Calculated properties

formula, system, method, remark, "E_B(Mg 2p3/2) (adsorbate-free surface E_vac = 0, calibrated to one experimental line) [eV]"
(001)-oriented monoclinic HfO₂ after surface hydroxylation (7.6 × 10¹⁴ OH/cm² in bridging sites), "Mg atom (in C5H5Mg; bonded to 5 C, and to 3 O of the surface) of the adsorbed product of the step O-H* + MgCp2 → O-Mg(C5H5)* + CpH, at a coverage of 0.95/nm²", r2SCAN ΔSCF on r2SCAN+rVV10 geometries, "its lab check passed, but had no case like this; its calibration, in a metal, may not carry over; the product may have lower forms", 54.97